Calculated properties

At the r2SCAN meta-GGA level, a Zn atom (bonded to 4 O; 3.23 Å from the defect) at an O vacancy with one H 2.4 Å away (charge -1; as H on metal; the missing O was bonded to 1 Ga and 2 Zn; the metals nearest to the vacant site are Ga at 1.4 Å, Zn at 1.6 Å, Zn at 1.7 Å, Ga at 3.3 Å and Ga at 3.4 Å) in amorphous Ga-Zn oxide (Ga:Zn = 1:1) (remark: not checked against measurements; a learned potential made the glass; metals trap two of the electrons; without the cell's charged background, about 0.2 eV higher per unit of positive charge; with the core hole its sign may differ) shows an initial-state Zn 1s binding-energy shift (relative to its element's mean in the defect-free film) of -0.28 eV and an initial-state Zn 1s binding-energy shift (relative to the same atom without the defect) of -0.48 eV.